Task: estimate the TASK result for a Si dangling-bond center with three Si-O back bonds near the interface of nitrided SiO$_2$ on (001)-oriented Si (5.9 Å into the amorphous SiO2 from interface 1) (remark: one site in one model; one charge is only metastable; the same calculation in HSE06 missed its lab check).
Answer: defect level (+1/0) above E$_V$ of silicon -0.12 eV and defect level (0/-1) above E$_V$ of silicon 1.85 eV